DFT results

formula, space group, system, method, result
TiSi₂, -, "thin (001)-oriented layer, roughly 9 angstroms thick", DFT-PBE, density of states N(E) averaged over approximately E_F ± 0.2 eV 0.774 states/eV per atom
SnGe₄Si, Imm2, "(100)-oriented surface, 8.2 Å film with H-terminated surfaces", DFT-PBEsol, surface energy γ relative to the bulk crystal and gas-phase H₂ 0.331 J/m2